{"compound": "bare Rh(111)", "system": "surface Rh atom (bonded to 9 Rh, and to P of the adsorbate; 0.1 Å above the adsorbate-free surface's top heavy atom) beside reacted PH3 (split into HP (on Rh) and 2 × H (on Rh)), coverage 1.01 per nm²", "method": "RPBE ΔSCF on r²SCAN+rVV10 geometries", "remark": "its lab check passed, but had no case like this; other products may be lower", "Rh 3d5/2 BE (vs. EF, one-point calibration to experiment) [eV]": 307.10, "Rh 3d5/2 binding energy shift relative to the substrate peak [eV]": -0.12}